{"formula": "CsCl-type RuAl Σ3 (112)[1-10] symmetric tilt boundary with P replacing Ru", "case": "1.15 at/nm² of solute", "xc": "DFT-r2SCAN", "smallest distance between an phosphorus atom and any ruthenium atom [Å]": 2.47, "smallest distance between an phosphorus atom and any aluminum atom [Å]": 2.56, "Q_Bader of solute P [e]": -1.13, "GB expansion along the plane normal, referenced to the clean GB [Å]": -0.01}
{"formula": "phosphorus at the (21-31) twin interface in hexagonal close-packed ruthenium", "case": "interstitial solute, 3.21×10¹⁴ atoms/cm²", "xc": "DFT-r2SCAN", "smallest distance between an phosphorus atom and any ruthenium atom [Å]": 2.24, "Q_Bader of solute P [e]": -0.18, "GB expansion along the plane normal, referenced to the clean GB [Å]": 0.27}